Simulation summary

Formula	Case	Functional	Remark	Result
NH2 on fluorinated wurtzite ZnO(10-10) with 11.9 F/nm²	0.75 intact molecules per nm²	RPBE-D3//r2SCAN+rVV10	not checked against measurements; the gap nearly closes, so it's sensitive to the cell and method; the surface is metastable, as it has a lower form; a bond of the surface opens	adsorption energy (negative if bound) -1.01 eV
atomic I adsorbed on Si-terminated CoSi2(111) precovered with 7.2 I per nm²	lateral cell area: 1.12 nm²	RPBE//rev-vdW-DF2	the same calculation in rev-vdW-DF2 missed its lab check on clean surfaces	adsorption energy (negative if bound) -1.06 eV; change in adsorption energy from the clean surface (positive if weaker) 0.91 eV
AlCl3 adsorbate on Mo(321)	-	optB88-vdW//rev-vdW-DF2	the same calculation in rev-vdW-DF2 missed its lab check; some starts fell apart, so it may be short-lived	adsorption energy (negative if bound) -3.44 eV; formation energy (against Al(s), HCl(g) and H2(g)) -6.72 eV
dmbd adsorbed on Ru(10-15)	dmbd: 2,3-dimethylbutadiene	optB88-vdW//rev-vdW-DF2	the same calculation in rev-vdW-DF2 missed its lab check	adsorption energy (negative if bound) -3.10 eV; formation energy (against CH4(g) and H2(g)) 2.65 eV
Sn(NMe2)4 adsorbed on β-Si3N4(0001) with 6.0 OH and 6.0 NH per nm²	coverage 0.67 per nm², intact	r2SCAN+rVV10	not checked against measurements; the surface is metastable, as it has a lower form	adsorption energy (negative if bound) -1.28 eV
InMe3 adsorbed on amorphous HfO2 with 6.7 F per nm²	0.84 intact molecules per nm²	ωB97M-V//r2SCAN+rVV10	not checked against measurements; one small patch, and a learned potential made the glass; the surface is metastable, as it has a lower form	adsorption energy (negative if bound) -1.31 eV
GeCl4 on α-quartz SiO2(0001) with 9.7 geminal silanols per nm²	0.70 intact molecules per nm²	r2SCAN+rVV10	this method missed its lab check	adsorption energy (negative if bound) -0.41 eV
SiF3N(CH3)2* on Si-terminated TiSi2(021) (C49 phase, cell with a < c < b)	-	r2SCAN+rVV10//rev-vdW-DF2	the same calculation in rev-vdW-DF2 missed its lab check	adsorption energy (negative if bound) -0.56 eV; formation energy (against CH4(g), NH3(g), SiH4(g), HF(g) and H2(g)) -3.21 eV
ZrCl4 adsorbed on the clean Cu(100) surface	0.99 intact molecules per nm²	r2SCAN+rVV10	this method missed its lab check	adsorption energy (negative if bound) -1.91 eV
N2H4 on H-terminated Si0.5Ge0.5(100)-(2×1), with one H per dimer atom	0.82 intact molecules per nm²	ωB97M-V//r2SCAN+rVV10	not checked against measurements; one random arrangement of the alloy	adsorption energy (negative if bound) -0.36 eV
dicobalt hexacarbonyl tert-butylacetylene adsorbed on Si(111), with one CH3 on each top Si atom	0.87 intact molecules per nm²	HSE06-D3//r2SCAN+rVV10	not checked against measurements	adsorption energy (negative if bound) -0.73 eV
SiH2(NMe2)2 adsorbed on bare NiSi(010), in the setting Pnma, whose b is the shortest axis	0.89 intact molecules per nm²	r2SCAN+rVV10	not checked against measurements; the thin slab distorts; the surface is metastable, as it has a lower form	adsorption energy (negative if bound) -2.47 eV